HfZr2N4 (space group #62) | r2SCAN | ρ_calc 8.25 g/cm^3 | formation energy ΔE_cp relative to the most competing phases 78 meV per atom | cohesive energy (E_coh) 7.02 eV per atom
A15 Nb3Al | r2SCAN | ρ_calc 7.29 g/cm^3 | formation energy ΔE_cp relative to the most competing phases 37 meV per atom | cohesive energy (E_coh) 5.95 eV per atom | N(E_F) 1.65 per eV per atom [measured: density = 7.2 g/cm³]
Ti3ON3 (space group #217) | r2SCAN | ρ_calc 4.49 g/cm^3 | formation energy ΔE_cp relative to the most competing phases 58 meV per atom | cohesive energy (E_coh) 6.54 eV per atom | N(E_F) 0.20 per eV per atom
BaMg2Pt (space group #63) | r2SCAN | ρ_calc 5.89 g/cm^3 | formation energy ΔE_cp relative to the most competing phases -13 meV per atom | cohesive energy (E_coh) 3.40 eV per atom | N(E_F) 0.55 per eV per atom
Sc2TiO5 (space group #36) | r2SCAN | ρ_calc 3.63 g/cm^3 | formation energy ΔE_cp relative to the most competing phases -6 meV per atom | cohesive energy (E_coh) 7.02 eV per atom
ScHf2Sn (space group #63) | r2SCAN | ρ_calc 9.26 g/cm^3 | formation energy ΔE_cp relative to the most competing phases -23 meV per atom | cohesive energy (E_coh) 5.44 eV per atom | N(E_F) 0.52 per eV per atom
Sc4CoZn3 (space group #123) | revTPSS | ρ_calc 5.22 g/cm^3 | N(E_F) 0.71 per eV per atom
HfTaRe2 (space group #225) | r2SCAN | ρ_calc 18.22 g/cm^3 | formation energy ΔE_cp relative to the most competing phases 6 meV per atom | cohesive energy (E_coh) 7.73 eV per atom | N(E_F) 0.54 per eV per atom
CeNiRu2B2 (space group #65) | r2SCAN | ρ_calc 9.38 g/cm^3 | formation energy ΔE_cp relative to the most competing phases -42 meV per atom | cohesive energy (E_coh) 6.18 eV per atom | N(E_F) 0.57 per eV per atom
Pd13Ge2 (space group #12) | r2SCAN | ρ_calc 11.36 g/cm^3 | formation energy ΔE_cp relative to the most competing phases 38 meV per atom | cohesive energy (E_coh) 4.28 eV per atom | N(E_F) 0.72 per eV per atom
La6As5Se (space group #12) | r2SCAN | ρ_calc 6.03 g/cm^3 | formation energy ΔE_cp relative to the most competing phases -5 meV per atom | cohesive energy (E_coh) 5.32 eV per atom | N(E_F) 0.21 per eV per atom
Sc2Ta3Ge4 (space group #14) | r2SCAN | ρ_calc 9.74 g/cm^3 | formation energy ΔE_cp relative to the most competing phases 123 meV per atom | cohesive energy (E_coh) 5.84 eV per atom | N(E_F) 0.44 per eV per atom